LDA gives a (110) film of Sn₄Zn₂Sr₃ (approximately 9 Å thick, indexed in the unit cell of the ordered structure) a work function Φ of 2.96 eV.
HSE06 gives a (001) film of Ni5SnAs2 (about 11 Å thick (on the ordered crystal's own axes)) a work function Φ of 5.20 eV.